Calculated properties

GeS in No. 186 / rev-vdW-DF2 / formation energy: -0.19 eV/atom [lab value: GeS (Pnma): formation enthalpy -69 kJ/mol (298 K)]
MgZnSSe in No. 156 / rSCAN / formation energy: -1.21 eV/atom
AlTaO4 in No. 15 / WC (remark: doubtful: it includes the strain energy of another functional's geometry) / formation energy: -3.01 eV/atom
Ca3Au3SbPAs in No. 174 / DFT-PBEsol / formation energy: -0.81 eV/atom
LiCuMnO2 in Pnma / PBE+U / formation energy: -1.30 eV/atom
Ga4SeTe5 in R-3m / MACE-MPA-0 (machine-learned potential) (remark: doubtful: it includes the strain energy of another functional's geometry) / formation energy: -0.23 eV/atom
Au4GaSb in No. 146 / WC (remark: doubtful: it includes the strain energy of another functional's geometry) / formation energy: 0.03 eV/atom
Mn2NCl in No. 156 / PET-OMat-S (machine-learned potential) / formation energy: -0.39 eV/atom
Be2SnSiN4 in No. 39 / SevenNet-0+D3(BJ) (machine-learned potential) / formation energy: -0.84 eV/atom
InB2N3 in P3m1 / DFT-PBE / formation energy: -0.04 eV/atom
Ge6SeTe5 in Cm / WC (remark: doubtful: it includes the strain energy of another functional's geometry) / formation energy: -0.11 eV/atom
CsAlSiO4 in No. 1 / RPBE (remark: doubtful: it includes the strain energy of another functional's geometry) / formation energy: -2.59 eV/atom